Within r²SCAN with a full core hole, an O atom (neighbours Ga at 1.86 Å (which has 4 O), In at 2.09 Å (6 O), In at 2.15 Å (6 O); 3.41 Å from the defect) at an O vacancy (charge +2; the missing O was bonded to 3 In and 1 Ga; nearest metals In at 2.4 Å, In at 2.4 Å, In at 2.7 Å, Ga at 3.0 Å and Ga at 3.5 Å) in amorphous oxide of In and Ga in the atomic ratio 3:1 (broadening width 1 eV, energies corrected to reproduce the experimental peak in ZnO) (remark: such values missed their lab check; a learned potential made the glass; includes a lasting rearrangement of the glass) is found to have an onset of the O K-edge absorption (where the cross-section reaches 0.25 Mb) of 531.91 eV, a centroid of the O K-edge absorption (over 528 to 548 eV) of 538.35 eV, a peak energy of the O K-edge absorption (1st of 2 peaks) of 534.3 eV and a peak energy of the O K-edge absorption (2nd of 2 peaks) of 537.7 eV.
Within CCSD(T)//ωB97X-D3(BJ), the SnClI + I channel of gas-phase SnClI2 dissociation (remark: not checked against measurements) is found to have a bond dissociation energy at 0 K of 0.83 eV.
B incorporated on the Si sublattice adjacent to a Si-site vacancy (B(Si)–V(Si)) in 4H-silicon carbide (P63mc, no. 186) (hh configuration (hexagonal Si site + hexagonal Si site), total magnetic moment 2 μB for q = -1 and 3 μB for q = -2, metastable configuration for q = -1) was studied in HISS (remark: may be a broken-symmetry spin state; the spin is unsure; the pair isn't bound at some charges; this method missed its lab check), where its transition level above valence band (-1/-2) equals 2.20 eV and its transition level below conduction band (-1/-2) equals 1.48 eV.
Within r2SCAN meta-GGA, Mo on W's site at the stacking fault on (110) in WSi2 (I4/mmm) (with a shift of 1/4[1-11]) (remark: not checked against measurements) is found to have a segregation energy (on the site nearest the fault plane, negative if bound) of -0.067 eV.
the AlN(10-10) slab with each top Al terminated by a single OH and each top N by a single H was studied in PBEsol ΔSCF on r²SCAN+rVV10 geometries (remark: its lab check passed, but had no case like this; the surface is metastable, as it has a lower form; its calibration, in a metal, may not carry over), where its core-level Al 2p3/2 binding energy (interior line, about 6 Å deep, from the vacuum level, calibrated to one measured line) equals 78.13 eV.
A Ga-vacancy complex (Ga(Ge)–V(Ge)) in germanium (spin-polarized, total moment 1 μB at charge state -2 and 0 μB at charge state -3) was studied in HSE06 hybrid DFT (remark: less sure for a partly filled level; depends on the cell's size; such energies were too low in their lab check), where its vertical emission energy if radiative (electron capture at charge -2) equals 0.17 eV, its vertical photoionization energy (electron release from charge -3) equals 0.27 eV, its vertical emission energy if radiative (hole capture at charge -3) equals 0.53 eV and its vertical photoionization energy (hole release from charge -2) equals 0.62 eV.
Within RPBE, NiBe (Pm-3m) (remark: not checked against measurements; the lattice has imaginary phonons at 295 K in one or more functionals) is found to have a Fermi surface area summed over both spins of 41.8 Å⁻², a mean Fermi velocity of 5.99 ×10⁵ m/s and a density of states at the Fermi level of 0.705 states/(eV atom).
gaseous MoCl4(NEtMe) (name: tetrachloro(ethylmethylamido)molybdenum) was studied in B2GP-PLYP-D3(BJ)//ωB97X-D3(BJ) (remark: not checked against measurements), where its vertical ionization energy equals 7.90 eV, its vertical electron affinity equals 2.63 eV and its adiabatic electron affinity equals 3.35 eV.
Within B2GP-PLYP-D3(BJ)//ωB97X-D3(BJ), the gas-phase dissociative ionization e⁻ + NHSiMe3 → SiMe3 + NH⁺ + 2 e⁻ (parent molecule: trimethylsilylaminyl radical) (remark: not checked against measurements; a ground state's spin is unsure) is found to have a thermochemical threshold energy at 0 K of 17.38 eV.
the gas-phase reaction Ge(OMe)4 + NH3 → Ge(NH2)(OMe)3 + MeOH was studied in transition-state theory on ωB97M-V//PBE0-D3(BJ) (remark: not checked against measurements; the barrier from the reactants' complex may be much higher), where its log10 of the rate per molecule in s⁻¹ under 100 Pa of the co-reactant (200 °C) equals -5.9, its log10 of the rate per molecule in s⁻¹ under 100 Pa of the co-reactant (300 °C) equals -4.4 and its log10 of the rate per molecule in s⁻¹ under 100 Pa of the co-reactant (400 °C) equals -3.4.
Within r²SCAN+rVV10 on rescaled rev-vdW-DF2 geometries, the MnP-type RhSi(011) slab with one B-for-Si substitution 2.6 Å from its Si-terminated surface (shortest axis b, longest axis c) (remark: the same calculation in rev-vdW-DF2 missed its lab check on pure metals) is found to have a substitution energy (B taken from gaseous BH3 minus 3/2 H2, Si returned to solid Si) of 0.88 eV and a segregation energy (from the like site 4.2 Å deep, negative if this site is favored) of -0.06 eV.
Within r2SCAN meta-GGA, Si3N4 (P63/m) (β-Si3N4-type structure, in shear on (0001) along [-12-10], other stresses relaxed) is found to have a strain energy (at 1.4% shear strain) of 0.7 meV/atom, a strain energy (at 3.5% shear strain) of 4.4 meV/atom, a strain energy (at 7% shear strain) of 17.4 meV/atom, a strain energy (at 10.5% shear strain) of 39.1 meV/atom, a strain energy (at 14% shear strain) of 69.3 meV/atom and a strain energy (at 17.5% shear strain) of 107.8 meV/atom.